DFT results

We ran r2SCAN with HSE06 band edges on the Ho_{Mg} defect in dolomite-type MgSn(BO3)2 (in the growth that favours it most) and found that its formation energy at the VBM for charge state +1 is -2.70 eV and its formation energy at the VBM for charge state -1 is 7.68 eV.
We ran r2SCAN with HSE06 band edges on the Nd_{Zn} defect in zinc silicate phase II (in the growth that favours it most) and found that its formation energy with the Fermi level at midgap is 0.63 eV.
When monoclinic HfSnF6 (P2/c, no. 13) is calculated with DFT-HSE06, the calculated band gap of the monolayer is 6.10 eV.
When the F_{O} defect in rhombohedral SrGa2As2O7 (R32, no. 155) (site 3b at 0 0 0.5, in the growth that favours it most) is calculated with r2SCAN with HSE06 band edges (remark: The perfect crystal gains by a distortion that a defect or a carrier set off in another calculation, so it is probably unstable at 0 K, and these numbers are for the undistorted form), the formation energy with the Fermi level at midgap is 1.65 eV.
We ran DFT-r2SCAN on monoclinic Cu2HfTe2Se (C2/m, no. 12) and found that its calculated bandgap energy is 0.48 eV.
When the N_{O} defect in rutile titania (P4_2/mnm, no. 136) is calculated with r2SCAN with HSE06 band edges (remark: further charges may be stable), the spectral width of the emission at T = 300 K (e⁻ capture, initial q = 0) is 0.65 eV.
When a monoclinic SrSiN2(010) slab (P2_1/c, no. 14) (outermost layer Sr, subsurface N) is calculated with DFT-r2SCAN, the outward displacement of the outermost Sr atoms relative to the slab centre is -0.19 Å.
We ran DFT-HSE06 on the (Y_{La}–O_{i}) defect complex in hexagonal lanthana (P-3m1, no. 164) and found that its complex binding energy for (Y_{La}–O_{i})⁰ formed from Y_{La}⁰ + O_{i}⁰ (positive if bound) is 0.24 eV and its complex binding energy for (Y_{La}–O_{i})²⁻ formed from Y_{La}⁰ + O_{i}²⁻ (positive if bound) is 0.22 eV.
When the (111) surface of BaZn13 (Fm-3c) (ending in Ba over 3 Zn and, on the other side, ending in 3 Zn over 3 Zn and Zn) is calculated with DFT-r2SCAN, the mean specific surface energy is 1.12 J/m2 and the average isotropic surface stress (positive = tensile) is 0.7 N/m.
We ran DFT-r2SCAN on a triclinic Ba4Bi2O9(10-2) slab (P-1, no. 2) (outermost layer O, subsurface Ba2Bi4O8, from the bulk band edges) and found that its EA is 3.67 eV.
When a cubic CaAu5(100) slab (F-43m, no. 216) (outermost layer a half-occupied layer of Au, subsurface 2 Au) is calculated with DFT-r2SCAN, the vacuum work function is 4.72 eV.
When the N_{Te} defect in orthorhombic RhGeTe (Pbca, no. 61) (in the growth that favours it most) is calculated with r2SCAN with HSE06 band edges, the formation energy with the Fermi level at midgap is 4.92 eV.
When a random alloy of CaMo0.25Se0.75O4 (I41/a) is calculated with DFT-r2SCAN, the volume is 12.5 Å3/atom.
When a tetragonal CuAlTeO6(100) slab (P4_2nm, no. 102) (outermost layer 3 O, subsurface CuAlTe, pattern: 1 of 2 that end so) is calculated with DFT-r2SCAN, the occupied surface-state energy referenced to the valence band top is 0.24 eV, the onset of empty surface states below the bulk CB edge is 0.19 eV and the mean in-plane tensile surface stress is 2.4 N/m.
When the Al_{i} defect in cubic Bi3Al5O12 (Ia-3d, no. 230) is calculated with DFT-HSE06, the E(3+/+) - E_VBM is 3.03 eV and the E_CBM - E(3+/+) is 1.33 eV.
We ran r2SCAN+rVV10 on a trigonal SrMg2As2(10-11) slab (P-3m1, no. 164) (outermost layer Mg, subsurface As, from the bulk band edges) and found that its VBM depth below vacuum is 3.93 eV.
When Zn on In's site next to a vacancy of In in bixbyite In2O3 (Ia-3) is calculated with PBE0 (remark: the host may rearrange around Zn_In–v_In(0)), the E(0/-) - E_VBM is 2.05 eV.
When a hexagonal YPdSn(0001) slab (P-62m, no. 189) (outermost layer Y3Pd, subsurface Pd2Sn3) is calculated with DFT-r2SCAN, the vacuum work function is 3.18 eV.
When the V_{Si} defect in monoclinic ordered Ge0.3125Si0.6875 (Cm, no. 8) (site 2a at 1.0 0 0.5) is calculated with r2SCAN with HSE06 band edges, the no. of unpaired electrons for defect charge 0 is 2.
When a tetragonal Ti2Pd2InBi(211) slab (I-42d, no. 122) (outermost layer a half-occupied layer of TiIn, subsurface Pd, TiBi and Pd and, on the other side, outermost layer a half-occupied layer of TiIn, subsurface Pd and TiIn) is calculated with DFT-r2SCAN, the mean specific surface energy is 1.37 J/m2 and the average isotropic surface stress (positive = tensile) is 0.5 N/m.
We ran DFT-r2SCAN on the (10-11) surface of LaPd5 (P6/mmm) (ending in half a plane of Pd over Pd and LaPd2) and found that its surface formation energy is 1.50 J/m2.
We ran DFT-r2SCAN on the (001) surface of LaPdIn2 (Cmcm) (ending in half a plane of In over LaPd) and found that its vacuum work function is 3.73 eV.
When a random alloy of Cu2Ge0.733Sn0.267Te3 (Imm2) is calculated with r2SCAN+rVV10, the E_form is -0.11 eV/atom.
We ran r2SCAN+rVV10 on a hexagonal antiperovskite Ba3SbN(10-10) slab (outermost layer Sb, subsurface Ba) and found that its outward displacement of the outermost Sb atoms relative to the slab centre is -0.33 Å.
When the (011) surface of CuAlCOCl4 (P-1) (ending in O (out of OCl) over C, Cl (out of OCl) and Cu, from the bulk band edges) is calculated with DFT-HSE06, the VBM depth below vacuum is 7.60 eV.
When Te vacancy in Te4O9 (R-3) (site 18f at 0.02 0.28 0.58) is calculated with r2SCAN+rVV10 with HSE06 band edges (remark: further charges may be stable), the no. of unpaired electrons for defect charge +3 is 1, the no. of unpaired electrons for defect charge +2 is 0.00, the no. of unpaired electrons for defect charge +1 is 1, the no. of unpaired electrons for defect charge 0 is 0.00, the no. of unpaired electrons for defect charge -2 is 0.00 and the no. of unpaired electrons for defect charge -4 is 0.00.
We ran DFT-r2SCAN on dilute-limit Ru incorporation in tetragonal ErCu4Al8 (I4/mmm, no. 139) (remark: it replaces Cu; with a chemical potential of -0.63 eV for the replaced atom) and found that its solution enthalpy referenced to the pure solute element is -2.47 eV.
We ran r2SCAN+rVV10 on the (010) surface of C45H27EuO6 (P1) (ending in H (out of HC) over H, half a plane of C, half a plane of C, H, HC and C and, on the other side, ending in H over H, H, half a plane of C, half a plane of C, H, C, C, C (out of HC) and C) and found that its mean specific surface energy is 0.087 J/m2 and its average isotropic surface stress (positive = tensile) is 0.0 N/m.
We ran r2SCAN with HSE06 band edges on the S_{Zn} defect in tetragonal Zn3BeS4 (I-42m, no. 121) (site 4d at 0 0.5 0.25) and found that its E(-/2-) - E_VBM is 2.30 eV and its E_CBM - E(-/2-) is 1.70 eV.
We ran DFT-r2SCAN on a cubic dizirconium carbide(110) slab (Fd-3m, no. 227) (outermost layer Zr, subsurface C and, on the other side, outermost layer Zr2C, subsurface Zr) and found that its mean specific surface energy is 2.62 J/m2 and its average isotropic surface stress (positive = tensile) is 1.5 N/m.
We ran DFT-r2SCAN on the V_{Rh}⁰ defect in cubic Mg8Rh4B (Fd-3m, no. 227) (Rh-rich) and found that its formation energy of the unrelaxed defect is 2.03 eV and its net moment change is 0.0 μ_B.
When Si on C's site next to interstitial N in 4H-SiC (P63mc) is calculated with DFT-HSE06 (remark: Si_C–N_i(+3) can rearrange into a lower defect; Si_C–N_i can rearrange into a lower defect), the metastable E(3+/2+) - E_VBM is 0.93 eV and the metastable E_CBM - E(3+/2+) is 2.21 eV.